Calculated properties

| Formula | System | Functional | Remark | net growth per cycle (GPC) of Cu at 200 °C [atoms/nm²] | net growth per cycle (GPC) of Cu at 300 °C [atoms/nm²] |
|---|---|---|---|---|---|
| thermal ALD of Cu on Cu(111) from Cu(hfac)2, then O2, then H2 | doses: 10 Pa for 2 s then 100 Pa for 10 s then 100 Pa for 10 s, with 5 s purges, hfac: hexafluoroacetylacetonate | a mean-field microkinetic model on optB88-vdW//rev-vdW-DF2 (worse than guessing on published processes) | this model missed its lab check; the precursor already loosens a ligand as it lands; the model has no sink for the precursor's carbon, so any that stays limits growth; saturation is unsure, as dense layers rebuild the surface; self-limited growth, with solid C favoured | 0.48 | 2.2 |